Calculated properties

| Compound | Space group | observed | Theory | Clamped-ion permittivity ε∞ computed with the r2SCAN functional |
|---|---|---|---|---|
| ZrPbO₃ | Pnma, #62 | ZrPbO3 (Pbam): electronic permittivity 4.8 | DFT-r2SCAN | 5.93 |
| NaNbO3 | P212121 | - | DFT-r2SCAN | 5.13 |
| TaCu₂AgSe₄ | P-42m, #111 | - | DFT-r2SCAN | 6.00 |
| SnOF2 | Pnma | - | DFT-r2SCAN | 2.73 |
| ordered Hg₀.₅Cd₀.₅S | I-42d, #122 | - | DFT-r2SCAN | 7.30 |
| GaSiTe | R-3m, #166 | - | DFT-r2SCAN | 9.37 |
| MgSnF6 | R-3 | - | DFT-r2SCAN | 2.02 |
| LiCuSiS3 | Cc | - | DFT-r2SCAN | 5.76 |
| Cu₃PS₄ | Pmn2₁, #31 | - | DFT-r2SCAN | 8.64 |
| InSiAsO₆ | P312, #149 | - | DFT-r2SCAN | 3.70 |
| HfCu₂I₆ | Pc, #7 | - | DFT-r2SCAN | 5.11 |
| CuSr₂AsTe | P6₃/mmc, #194 | - | DFT-r2SCAN | 8.88 |
| In4Sb2S9 | P-3c1 | - | DFT-r2SCAN | 10.21 |
| Zn₁₅GeTe₁₆ | I-43m, #217 | - | DFT-r2SCAN | 8.27 |
| GaInCd₂Ge₂N₆ | P2₁, #4 | - | DFT-r2SCAN | 6.43 |
| InZn₂AsSe₂ | Imm2, #44 | - | DFT-r2SCAN | 8.04 |
| Ca₃B₂N₄ | Cmce, #64 | - | DFT-r2SCAN | 3.96 |
| OsSbS | Fdd2 | - | DFT-r2SCAN | 17.01 |
| Ba2CdSeO6 | Fm-3m | - | DFT-r2SCAN | 4.72 |
| valentinite (Sb₂O₃) | - | - | DFT-r2SCAN | 4.71 |
| Si2As2H7 | P-1 | - | DFT-r2SCAN | 3.39 |
| Al₂Cu₂Te₃Se | C2, #5 | - | DFT-r2SCAN | 8.25 |
| PbK₂O₂ | P-1, #2 | - | DFT-r2SCAN | 3.53 |
| WYB₄ | Pbam, #55 | - | DFT-r2SCAN | 29.15 |
| CuUVO6 | P21/c | - | DFT-r2SCAN | 5.06 |